DFT results

formula & space group & system & method & result \\
\hline
Zr$_2$InLiS$_6$ & I4$_1$/amd, tetragonal & point defect Cu$_{\mathrm{i}}$ & r²SCAN+rVV10 & change in cell volume induced by one extra copper atom -3.8 Å3; total magnetic moment of the cell with one extra Cu atom relative to the pristine cell 0.00 μ_B \\
SrTa$_2$O$_6$ (strontium metatantalate) & P4$_2$/mnm, tetragonal & - & r²SCAN & magnetization M 0.0 Bohr magnetons per atom \\